According to ωB97M-V/SMD//B3LYP-D4, the transition state in the aqueous oxidation of the Ge-H bond of GeH2(GeH3)-H (a cluster model of germanium) by peracetic acid with HF (3 further explicit waters, etchant at 1 mol/L, its parts already together, one-step oxidation; at this point: Ge-O forms, H-O forms, Ge-H breaks, O-O breaks and 2 H transfers) (remark: probably too high, as this functional overestimates saddles with a long O-O bond) has a bond order (Wiberg) of the Ge–H linkage to the departing fragment of 0.67, a net atomic charge of the germanium centre from intrinsic atomic orbitals of 0.33 e, an IAO charge q(H) of the leaving atom of 0.01 e and a Wiberg bond index of the forming Ge–O bond of 0.11. According to r2SCAN+rVV10//rev-vdW-DF2, the elementary step Ru(cyclo[CH2CHCHCHCHCH])* → Ru* + cyclo[CH2CHCHCHCHCH]* over RuAl(110) with mixed Al/Ru termination (remark: this method puts whole depositions too far uphill; an adsorbate's ring lies on the surface, and has nearly left its metal; the slab's lower magnetic state isn't used) has an energy of reaction with all species adsorbed separately of 0.41 eV. At the optB86b-vdW on r2SCAN geometries level, Au_i in tantalum nitride (TaN) (space group #187) (remark: not checked against measurements; it pushes an atom of N off its site) shows a solution energy of Au relative to bulk Au of 13.59 eV. At the transition-state theory on HSE06-D3(BJ)//r2SCAN+rVV10 level, the reaction O-Zr(NEtMe)3* + H → O-Zr(NEtMe)2(NMeCHMe)* + H2 (hydrogen abstraction by a radical; following O-H* + Zr(NEtMe)4 → O-Zr(NEtMe)3* + HNEtMe; the grafted Zr is bonded to one O and one OH of the surface) on hydroxylated α-cristobalite SiO2(101) (single silanols, 4.9 OH/nm²) (1.63 nm² supercell) (remark: not checked against measurements; the saddle may be that of another motion) shows a base-10 logarithm of the forward reaction rate (s⁻¹ per vacant site) for the gaseous reactant at 1 Torr and 100 °C of 5.0, a base-10 logarithm of the forward reaction rate (s⁻¹ per vacant site) for the gaseous reactant at 1 Torr and 200 °C of 5.0, a base-10 logarithm of the forward reaction rate (s⁻¹ per vacant site) for the gaseous reactant at 1 Torr and 300 °C of 5.1 and a base-10 logarithm of the forward reaction rate (s⁻¹ per vacant site) for the gaseous reactant at 1 Torr and 400 °C of 5.1.